At the DFT (r2SCAN) level, interstitial F near the interface of amorphous HfO2 on amorphous InGa3Zn2O8 (0.1 Å into the amorphous HfO2 from interface 1, bonded to 1 Hf + 1 Zn at charge +1, bonded to 2 Hf + 1 Zn at charge -1) (remark: one site in one model; shallow levels aren't counted) shows a stable charge across the gap of amorphous InGa3Zn2O8 of -1 e. According to HISS, interstitial H near the interface of amorphous Al2O3 on amorphous InGa3Zn2O8 (1.9 Å into the amorphous Al2O3 from interface 1, bonded to 1 O at charge +1, bonded to 1 Ga at charge -1) (remark: one site in one model; shallow levels aren't counted) has a stable charge across the gap of amorphous InGa3Zn2O8 of 1 e.